First-principles data

Pd$_{5}$Hg (#65) / GGA-PBEsol / lowest optical phonon frequency at Γ (imaginary shown as negative): 101.2 cm⁻¹
D019 MoIr$_{3}$ / PET-OMat-S (machine-learned potential) / lowest optical phonon frequency at Γ (imaginary shown as negative): 84.53 cm⁻¹
SrAl$_{2}$C$_{2}$ (#164), biaxially strained by +1% in the (0001) plane / r²SCAN / lowest optical phonon frequency at Γ (imaginary shown as negative): 145.1 cm⁻¹ / average lattice thermal conductivity at 300 K: 19.04 W/(m·K) / phonon thermal conductivity κ$_{ph}$ in the plane normal to c at 300 K: 21.92 W/(m·K) / κ$_{L}$ along the c axis at 300 K: 13.29 W/(m·K) / mean phonon thermal conductivity κ$_{ph}$ at 300 K, excluding phonon-isotope scattering: 19.22 W/(m·K)
Ti$_{2}$WNbC$_{4}$ (#99) / PET-MAD-S 1.6 (machine-learned potential) / lowest optical phonon frequency at Γ (imaginary shown as negative): 93.82 cm⁻¹
Zn$_{3}$SeTe$_{2}$ (#186) / Stillinger-Weber (force field) / lowest optical phonon frequency at Γ (imaginary shown as negative): 32.27 cm⁻¹
K2NiF4-type Ba$_{2}$SnO$_{4}$, biaxially strained by -1.6% in the (001) plane / GGA-PBEsol / lowest optical phonon frequency at Γ (imaginary shown as negative): 91.56 cm⁻¹ / mean high-frequency relative permittivity: 4.388 / long-wavelength refractive index n$_{∞}$ averaged over polarisation directions: 2.095 / birefringence (n$_{e}$ − n$_{o}$): 0.034
SrCaAsI (#160) / r²SCAN / lowest optical phonon frequency at Γ (imaginary shown as negative): 58.34 cm⁻¹ / average lattice thermal conductivity at 300 K: 1.803 W/(m·K) / phonon thermal conductivity κ$_{ph}$ in the plane normal to c at 300 K: 2.165 W/(m·K) / κ$_{L}$ along the c axis at 300 K: 1.078 W/(m·K) / mean phonon thermal conductivity κ$_{ph}$ at 300 K, excluding phonon-isotope scattering: 1.810 W/(m·K)
In2B2PSb3 (P3m1) / HSE / lowest optical phonon frequency at Γ (imaginary shown as negative): 31.41 cm⁻¹
SrHgIn$_{2}$Ge (#107) / GGA-PBEsol / lowest optical phonon frequency at Γ (imaginary shown as negative): 17.50 cm⁻¹
tetragonal HfO$_{2}$, biaxially strained by -2.4% in the (100) plane / r²SCAN (remark: doubtful: two programs disagree under PBEsol) / lowest optical phonon frequency at Γ (imaginary shown as negative): -54.67 cm⁻¹
Cu$_{2}$Ga$_{2}$STe$_{3}$ (#5), biaxially strained by +2% in the (001) plane / r²SCAN / lowest optical phonon frequency at Γ (imaginary shown as negative): 64.41 cm⁻¹
D022 VNi$_{3}$, biaxially strained by -0.75% in the (001) plane / HSE / lowest optical phonon frequency at Γ (imaginary shown as negative): 205.9 cm⁻¹
MgSiO$_{3}$ (#12), biaxially strained by +0.8% in the (001) plane / r²SCAN / lowest optical phonon frequency at Γ (imaginary shown as negative): 155.1 cm⁻¹ / average lattice thermal conductivity at 300 K: 27.07 W/(m·K) / mean phonon thermal conductivity κ$_{ph}$ at 300 K, excluding phonon-isotope scattering: 27.63 W/(m·K) [measured: unstrained MgSiO3 (enstatite, Pbca): thermal conductivity = 4.34 W/(m K) (293 K)]
Cu2CdSiSe4 (Pmn21), -1% uniaxial strain along [100] / r²SCAN / lowest optical phonon frequency at Γ (imaginary shown as negative): 40.98 cm⁻¹
AgCuAsO$_{4}$ (#82), under +4.5% shear between [100] and [001] / GGA-PBEsol / lowest optical phonon frequency at Γ (imaginary shown as negative): 71.58 cm⁻¹
Ba$_{2}$CaWO$_{6}$ (#12) / GGA-PBEsol / lowest optical phonon frequency at Γ (imaginary shown as negative): 32.58 cm⁻¹ / mean high-frequency relative permittivity: 4.585 / long-wavelength refractive index n$_{∞}$ averaged over polarisation directions: 2.141